Calculated properties

Compound; Space group; Case; Functional; Remark; Result
Mo(110) with 3.6 I per nm² on its terrace; -; etch step *MoI + *I → MoI2(g) (the Mo is an adatom, and takes I from the terrace), 1.12 nm² cell; rev-vdW-DF2//r2SCAN+rVV10; not checked against measurements; reaction energy, final state the adsorbed product in its most stable form found -0.16 eV
Si–H bond scission by F⁻(aq) in the silicon model cluster SiH2(SiH3)–H; -; 3 added explicit waters, c(etchant) = 1 mol/L, along the associative path; LC-ωPBE-D3(BJ)/SMD//B3LYP-D4; "this method missed its lab check; the change with temperature is unreliable"; decadic logarithm of the Eyring–Polanyi rate per bond in s⁻¹ at 80 °C with etchant at 1 mol dm⁻³ -6.1
amorphous In-Ga-Zn oxide (In:Ga:Zn = 4:2:3); -; O atom (bonded to 2 In and 2 Zn at 1.92 to 2.20 Å), defect-free, quenched sample 1; r²SCAN; "such values missed their lab check; a learned potential made the glass"; "C_Q (e²qQ/h) of ¹⁷O 2.90 MHz; asymmetry ηQ of the quadrupole coupling tensor 0.33"
initially bare Si(100), with buckled dimers (p(2×2)), then modified (added HF: 0.8 per nm²); -; recoil ejection of H from the surface, kick along the outward normal to the H atom, which has 1 H-Si bond to the surface and lies 0.07 Å below the highest atom, 1.18 nm² cell at 0 K, one trajectory after a recoil of 3.666 eV; r2SCAN molecular dynamics; -; "potential energy change ΔV at 2.15 fs along the trajectory 1.10 eV; potential energy change ΔV at 4.98 fs along the trajectory 2.47 eV; potential energy change ΔV at 9.26 fs along the trajectory 3.09 eV; potential energy change ΔV at 15.41 fs along the trajectory 3.35 eV"
Si–N scission of a water-solvated silicon nitride cluster (Si(OH)3-N(SiH3)2) by H3PO4 in combination with the H3O⁺ cation; -; with 3 extra water molecules treated explicitly, 1 mol L⁻¹ preassembled etchant, via an associative pathway; ωB97M-V/C-PCM//B3LYP-D4; this method missed its lab check; "complexation free energy at 25 °C (reactant complex minus separated reactants) 14.8 kJ/mol; first transition-state free energy referenced to the reactants at infinite separation (silicon–oxygen bond formation, 25 °C) 41.4 kJ/mol; ΔG(separated reactants → intermediate adduct) at 25 °C 17.7 kJ/mol; ΔG(isolated reactants → transition state 2) for cleavage of the Si–N bond at 25 °C 32.6 kJ/mol; G_rel of the product complex (25 °C, reference: infinitely separated reactants) -27.7 kJ/mol"
SiH3(NMe2) adsorbed on Ge(100)-(2×1), with one OH and one H on each dimer, and every OH on the same side of the row; -; adsorbed as the whole molecule, 0.78 per square nanometre; r2SCAN+rVV10; "not checked against measurements; at best metastable, as a reacted form is lower in r2SCAN+rVV10"; binding energy to the surface (negative if bound) -0.65 eV
H3O⁺-assisted hydrolysis of Si(OSiH3)(OH)2–OSiH3 (a cluster mimicking SiO2) at the Si–O bond in water; -; 3 added explicit waters, c(etchant) = 1 mol/L, along the associative path; PBE0-D3(BJ)/SMD//B3LYP-D4; "this method missed its lab check; the change with temperature is unreliable; probably too high, as the hydronium must stay beside the bond"; "decadic logarithm of the Eyring–Polanyi rate per bond in s⁻¹ at 80 °C with etchant at 1 mol dm⁻³ -1.8; decadic logarithm of the Eyring–Polanyi rate per bond in s⁻¹ at 160 °C with etchant at 1 mol dm⁻³ -1.1"
gaseous TaFCl4⁻; -; doublet, anion of: tetrachlorofluorotantalum; ωB97X-D3(BJ); -; "zero-point energy correction 0.181 eV; harmonic frequency of the softest vibrational mode 66 cm^-1; highest ν_harm 651 cm^-1"
TaMo2B2; P4/mbm; r2SCAN-optimized geometry; r2SCAN + spin-orbit coupling + Boltzmann transport with a constant relaxation time; the same calculation in r2SCAN missed its lab check on Hall coefficients for a constant mean free path; "ordinary RH (B ∥ a, B → 0, 295 K) -4.21 ×10⁻¹⁰ m³/C; low-field ordinary Hall coefficient RH at 295 K for B ∥ c -4.32 ×10⁻¹⁰ m³/C; orientationally averaged weak-field ordinary Hall coefficient at 295 K -4.25 ×10⁻¹⁰ m³/C"
dissociative attachment process e + PF3 → F⁻ + PF2 in the gas phase; -; -; CCSD(T)//ωB97X-D3(BJ); not checked against measurements; thermochemical threshold Eth(0 K) 2.30 eV
bare Ru(0001) surface; -; "reaction [C6H17N2Si]* + Hf(OtBu)4 → OtBu* + [C6H17N2Si]Hf(OtBu)3* (Hf(OtBu)4 = tetrakis(tert-butoxo)hafnium) at a full inhibitor layer of bis(dimethylamino)dimethylsilane (bound by SiMe2(NMe2)2 → SiC6H17N2* + ½ H2; 1.9 per nm²), less one molecule per cell,, 1.57 nm² slab cell, gas phase at 10 Pa"; transition-state theory on r2SCAN+rVV10; "not checked against measurements; from a constrained structure, not a true saddle; the final products' energy is unknown; with estimated vibrations"; "common logarithm of the net per-site reaction rate in s⁻¹ at 150 °C, competition from other reactions ignored -24.2; common logarithm of the net per-site reaction rate in s⁻¹ at 250 °C, competition from other reactions ignored -20.5; common logarithm of the net per-site reaction rate in s⁻¹ at 350 °C, competition from other reactions ignored -18.1"
dissociative attachment process e + SnF2Br → F⁻ + SnFBr in the gas phase; -; -; ωB97M-V//ωB97X-D3(BJ); not checked against measurements; thermochemical threshold Eth(0 K) -0.51 eV
OH-passivated 4H-SiC(0001) (one ligand per surface Si) with 3.1 Si–OH sites per nm² converted to Si–F; -; reaction OH(surface) + HF(g) → F(surface) + H2O(g), 0.98 nm² surface cell; RPBE//r2SCAN+rVV10; "r2SCAN+rVV10 missed its lab check on metals; on the hexagonally stacked one of this polytype's two terraces; the starting surface has a lower form"; "average reaction energy from zero to this coverage -0.35 eV; incremental reaction energy, averaged from 1.0 per nm² up to this coverage -0.38 eV"
Mg; P63/mmc; slip by 1/3[-12-10] on (10-10); PBEsol on r2SCAN geometries; not checked against measurements; unstable SFE with out-of-plane relaxation only 213 mJ/m²
low-density non-crystalline InGaZnO4 (mass density 5.24 g/cm³); -; "Zn atom (bonded to 4 O; 2.21 Å from the defect) at an O vacancy (charge +2; the missing O was bonded to 1 In and 2 Zn; nearest metals Zn at 2.2 Å, In at 2.4 Å, Zn at 3.0 Å, Ga at 3.1 Å and Ga at 3.2 Å)"; r²SCAN; "not checked against measurements; a learned potential made the glass; without the cell's charged background, about 0.2 eV higher per unit of positive charge; with the core hole its sign may differ"; "initial-state zinc 1s core-electron binding energy minus its mean value in the film without defects 0.78 eV; initial-state zinc 1s core-electron binding energy minus that of the same atom without the defect 0.72 eV"
Al0.75Sc0.25N:Zn,Si (8.33 and 8.33 cat%, respectively), layered hexagonal structure with the layers fixed flat; -; fully relaxed Al28Sc12Si4Zn4N48 supercell, one special quasi-random structure; r2SCAN+rVV10; not checked against measurements; relative energy with respect to the wurtzite phase 153.0 meV per formula unit
free-standing Hf0.5Zr0.5O2 slab (parent phase: polar orthorhombic Pca21, orientation: (001), cation layers: 6); -; polar axis c, Hf and Zr in alternate planes, with 2 × (O replaced by NH) on each face per 26 Å² cell, faces named by its polarization as cut; r2SCAN+rVV10; not checked against measurements; total energy of the corresponding bulk phase relative to the bulk m-phase (P21/c) 39.3 meV per cation
wet-etch step in which aqueous OH⁻ breaks the Al-O bond of the Al2O3 cluster model Al(OH)2(H2O)-OAl(OH)2(H2O); -; with 3 extra water molecules treated explicitly, 1 mol L⁻¹ etchant, via hydrolysis; r2SCAN-D4/SMD//B3LYP-D4; "this method missed its lab check; the metal has fewer neighbors than in many solids, so may react far more easily than its film; the metal may hold too few waters; ωB97M-V's barriers on metals are below measured ones; forms with a further bridge, which can be much lower, were left out"; "overall free-energy barrier ΔG‡ (25 °C, largest climb from the reactants or any earlier minimum) 27.1 kJ/mol; decadic logarithm of the Eyring–Polanyi rate per bond in s⁻¹ at 25 °C with etchant at 1 mol dm⁻³ 8.0"
dissociative electron attachment to gas-phase Mo(CO)4(PF3) forming PF3⁻ and Mo(CO)4; -; -; B2GP-PLYP-D3(BJ)//ωB97X-D3(BJ); not checked against measurements; thermochemical threshold Eth(0 K) 1.99 eV
pristine Al(111); -; C atom (bonded to 3 H and C) of intact adsorbed EtSH, surface coverage 0.91 nm⁻²; r2SCAN+rVV10; -; "internuclear distance of the carbon-hydrogen bond 1.09 Å; r(C-C) 1.52 Å; z − z(top heavy atom of the adsorbate-free surface) 3.9 Å"
gaseous GeH2(iBu); -; name: dihydrido(isobutyl)germanium; ωB97M-V without VV10//ωB97X-D3(BJ); not checked against measurements; average static electronic dipole polarizability 13.0 Å3
pair of neutral Ge and Pt atoms in vacuum; -; most stable electronic state found, plus sign indicates excess positive charge on the Pt side; scalar-relativistic r2SCAN; -; "dipole moment function μ(R) at R = 1.4 Å -0.91 D; dipole moment function μ(R) at R = 1.5 Å -0.69 D; dipole moment function μ(R) at R = 1.6 Å -0.59 D; dipole moment function μ(R) at R = 1.8 Å -0.65 D; dipole moment function μ(R) at R = 2 Å -0.98 D"
hydroxylated alpha-phase Al2O3 (0001) with 15.3 × 10¹⁴ bridging OH groups per cm²; -; "Si atom (in C4H12NSi; bonded to N and 2 C, and to O of the surface) of the adsorbed product of the step O-H* + SiMe2(NMe2)2 → O-SiMe2(NMe2)* + HNMe2, surface coverage 0.73 nm⁻²"; PBEsol ΔSCF on r2SCAN+rVV10 geometries; "its lab check passed, but had no case like this; the product may have lower forms"; Si 2p3/2 core-electron binding energy (CEBE) from the adsorbate-free substrate's vacuum level on a scale anchored to one measured line 105.33 eV
non-crystalline SiO2 with 4.1 surface OH groups per square nanometer; -; butylphosphonic acid adsorbed, 1.45 nm² slab cell, gas phase at 10 Pa; transition-state theory on rev-vdW-DF2//r2SCAN+rVV10; "not checked against measurements; one patch of a glass that a learned potential made; the slab has a lower form"; log10 θeq of the intact molecule at 250 °C, neglecting reactions -2.5